Calculated properties

At the ωB97X-D3(BJ) level, the precursor complex in the gas-phase ligand metathesis of TaH3Br2 with AlH3 giving TaH4Br and AlH2Br (singlet state) shows a Ta-Br distance (bond that the reaction breaks) of 2.42 Å, a Ta-Br Mayer bond order (bond that the reaction breaks) of 1.18, a Al-H distance (bond that the reaction breaks) of 1.73 Å, a Al-H Mayer bond order (bond that the reaction breaks) of 0.39, a Ta-H distance (bond that the reaction forms) of 1.86 Å and a Ta-H Mayer bond order (bond that the reaction forms) of 0.55.